[transition-state theory on r2SCAN+rVV10] clean tungsten (110) surface, reaction [C6H6N]* + HfCpCl3 → Cl* + [C6H6N]Hf(C5H5)Cl2* (HfCpCl3 = trichloro(cyclopentadienyl)hafnium) at a full inhibitor layer of aniline (bound by aniline → C6H6N* + ½ H2; 2.7 per nm²), supercell area 1.48 nm², p_gas = 10 Pa (remark: not checked against measurements; an unconfirmed saddle; with estimated vibrations): log10 of the frequency factor for reaction of the adsorbed molecule in s⁻¹ at 250 °C = 12.2, log10 of the first-order rate constant for reaction of the adsorbed species, in s⁻¹, at 250 °C = 10.1
[r2SCAN+rVV10] a-HfO2 (6.7 OH/nm²), reaction O-H* + HfCl4 → O-HfCl3* + HCl at a full inhibitor layer of benzoic acid (bound by PhCOOH + OH* → C7H5O2* + H2O; 5.0 per nm²), less one molecule per cell,, 1.19 nm² of surface per supercell (remark: a surface atom is drawn up, over an unknown barrier; an unconfirmed saddle; one patch of a glass that a learned potential made; the inhibitors move aside, over an unknown barrier): reacting H–Cl bond distance at the saddle point = 1.31 Å, reacting Hf–O bond distance at the saddle point = 1.93 Å, reacting O–H bond distance at the saddle point = 2.10 Å, reacting Hf–Cl bond distance at the saddle point = 3.81 Å
[transition-state theory on optB88-vdW//r2SCAN+rVV10] bare TiN(100), reaction C2H5S* + H2 → C2H6S + H* at a full inhibitor layer of diethyl sulfide (bound by Et2S → C2H5S* + C2H5*; 2.2 per nm²), 1.78 nm² cell, gas at 10 Pa (remark: r2SCAN+rVV10 missed its lab check on layers' densities and losses): log10 of the net turnover frequency in s⁻¹ at 150 °C, neglecting competing reactions = -13.0, log10 of the net turnover frequency in s⁻¹ at 250 °C, neglecting competing reactions = -9.2, log10 of the net turnover frequency in s⁻¹ at 350 °C, neglecting competing reactions = -6.6, log10 of the net turnover frequency in s⁻¹ at 450 °C, neglecting competing reactions = -4.7
[transition-state theory on rev-vdW-DF2//r2SCAN+rVV10] distorted cubic TaN(100), bare, reaction MoO2Cl2 → MoOCl2* + O* at a full inhibitor layer of aniline (bound by aniline → C6H6N* + ½ H2; 3.9 per nm²), supercell area 1.54 nm², p_gas = 10 Pa (remark: not checked against measurements; from a constrained structure, not a true saddle; its electronic state is in doubt; other bonds change too; the ideal slab's distortion is peculiar to this cell; with estimated vibrations): log kb (base 10, backward reaction, s⁻¹) at 400 °C = 0.9, log10 of the reaction probability per surface collision at 400 °C = -3.1
[r2SCAN+rVV10] hydroxylated monoclinic ZrO2(-111), with 4.5 bridging OH per nm², carrying the product of O-H* + RuCpEt(CO)2 → O-RuEt(CO)2* + CpH, reaction RuEt(CO)2* + H2 → RuH(CO)2* + C2H6, 1.33 nm² of surface per supercell (remark: the reference surface relaxed to a lower form): interatomic distance across the newly formed Ru–H bond in the relaxed product = 1.58 Å
[transition-state theory on rev-vdW-DF2//r2SCAN+rVV10] Si(100)-(2×1):H with one H per dimer atom, reaction Si-H* + SnCl4 → Si-SnCl3* + HCl, supercell area 1.18 nm², p_gas = 10 Pa (remark: this method missed its lab check on sticking probabilities; an approximate top, which may be no true saddle): log10 of the first-order rate constant for reaction of the adsorbed species, in s⁻¹, at 250 °C = 2.9
[transition-state theory on rev-vdW-DF2//r2SCAN+rVV10] methylated amorphous SiO2 (a model of SiOCH), with 2.8 Si-CH3 and 1.4 OH per nm², H2 adsorbed on a full inhibitor layer of (dimethylamino)dimethyl(octyl)silane (bound by SiMe2(nOct)(NMe2) + H* → SiC10H23* + C2H7N; 0.7 per nm²), 1.45 nm² cell (remark: r2SCAN+rVV10 missed its lab check on layers' densities and losses; one patch of a glass that a learned potential made; the slab may have a lower form): log10 of the first-order rate constant for molecular desorption in s⁻¹ at 250 °C = 13.0, log10 of the first-order rate constant for molecular desorption in s⁻¹ at 350 °C = 13.0, log10 of the first-order rate constant for molecular desorption in s⁻¹ at 450 °C = 12.9
[transition-state theory on r2SCAN+rVV10] bare CoSi2(111), ending in a Si-Co-Si trilayer, reaction [C6H5N]H* + HfCl4 → [C6H5N]HfCl3* + HCl at a full inhibitor layer of aniline (bound by aniline → C6H6N* + H*; 3.6 per nm²), 1.10 nm² cell, gas at 10 Pa (remark: not checked against measurements; from a constrained structure, not a true saddle; other bonds change too; the true top may be higher; with estimated vibrations): log10 of the net turnover frequency in s⁻¹ at 150 °C, neglecting competing reactions = -14.5, log10 of the net turnover frequency in s⁻¹ at 250 °C, neglecting competing reactions = -11.7, log10 of the net turnover frequency in s⁻¹ at 350 °C, neglecting competing reactions = -9.8